Computed values

crystal  system  theory  remark  result
an extra O atom in amorphous Ru46W28N26  in one cell, at the most stable site, with nearby atoms W 2.00, Ru 2.07, W 2.07, W 2.21 Å away, without zero-point energy  PBEsol on rescaled r2SCAN geometries  not checked against measurements; the glass itself settled at a site, which makes this unsure; a most stable site has a host atom moved to another place, and a lower one may have been missed; a learned potential made the glass  solution energy per atom at the most stable site relative to triplet O$_2$ gas -2.35 eV
additional Cl atom in a-W$_4$N  in one cell, at the most stable site, with nearby atoms W 2.39, W 2.43, W 2.53, W 2.54, W 2.55, W 2.61, W 2.95 Å away, without zero-point energy  r2SCAN meta-GGA  not checked against measurements; a most stable site has a host atom moved to another place, and a lower one may have been missed; a learned potential made the glass  absorption energy per atom at the most stable site relative to Cl$_2$ gas 0.91 eV